substitutional W at the Si site 3.0 Å below the Co/Si-terminated CoSi(100) surface was studied in rev-vdW-DF2, where its Δz of W from the topmost clean-surface atoms (positive outward) equals -2.95 Å, its off-centre displacement of the tungsten atom equals 0.04 Å, its closest tungsten–cobalt contact distance equals 2.41 Å, its closest tungsten–silicon contact distance equals 2.69 Å, its q_Bader(W) equals 0.72 e and its maximal displacement magnitude among host atoms equals 0.17 Å.